α-GaN, complex of substitutional Si on the Ga site and a N self-interstitial, charge 0, atom: Ga with 4 N at 1.84 to 1.95 Å, 2.7 Å from the defect / r2SCAN / QTAIM atomic charge of Ga in the ground state: 1.62 e / change in Ga Bader charge relative to the perfect crystal: 0.01 e